When a single Mo adatom on a single pseudomorphic layer of Co on Rh(111) is calculated with GGA-PBEsol (remark: the added element's arrangement is assumed), the ΔE(hcp − fcc) is -0.427 eV.
When one Ne atom in bridged organosilica glass (SiCOH) with 25% CH2 and 75% O bridges (simulated as Si32C16O48H32) (at one cell's lowest site, centred 2.33 Å from the nearest atom of the undisturbed glass, closest contact Ne to H 2.45 Å) is calculated with r2SCAN on r2SCAN+rVV10 geometries (remark: not checked against measurements; the glass is a bond-switching model), the solution energy (relative to the free gas, negative if bound) is -0.04 eV.
When the etch step (*Ge)2GeF2 + HCl(g) → (*Ge)GeClF2 + *GeH (HCl breaking the Ge-Ge back bond; once the site has reacted with 1 HF) on (100) germanium with a 2×1 dimer reconstruction and every dimer atom singly H-terminated (1.28 nm² cell) is calculated with transition-state theory on r2SCAN+rVV10 (remark: this method missed its lab check on barriers), the log10 of the forward rate per vacant site (s⁻¹) from the gas at a reactant partial pressure of 1 Torr and 25 °C is -20.8, the log10 of the forward rate per vacant site (s⁻¹) from the gas at a reactant partial pressure of 1 Torr and 250 °C is -10.5, the log10 of the forward rate per vacant site (s⁻¹) from the gas at a reactant partial pressure of 1 Torr and 600 °C is -4.9, the decadic logarithm of the barrier-crossing rate constant in s⁻¹ from the adsorbed state at 25 °C is -16.1, the decadic logarithm of the barrier-crossing rate constant in s⁻¹ from the adsorbed state at 250 °C is -3.9 and the decadic logarithm of the barrier-crossing rate constant in s⁻¹ from the adsorbed state at 600 °C is 2.6.
We ran transition-state theory on optB88-vdW//r2SCAN+rVV10 on the reaction C4H12NOSi* + H2O → C4H13NOSi + OH* at a full inhibitor layer of bis(dimethylamino)dimethylsilane (bound by SiMe2(NMe2)2 + H* → SiC4H12N* + C2H7N; 2.0 per nm²) on a-TiO2 with an OH site density of 4.1 sites/nm² (1.46 nm² cell, gas at 10 Pa) (remark: r2SCAN+rVV10 missed its lab check on layers' densities and losses; a higher saddle may lie on the way; one patch of a glass that a learned potential made; the loss may only thin the layer) and found that its lg(r_net / s⁻¹) per site, competing pathways excluded, T = 150 °C is -6.1, its lg(r_net / s⁻¹) per site, competing pathways excluded, T = 250 °C is -4.2, its lg(r_net / s⁻¹) per site, competing pathways excluded, T = 350 °C is -3.5 and its lg(r_net / s⁻¹) per site, competing pathways excluded, T = 450 °C is -3.0.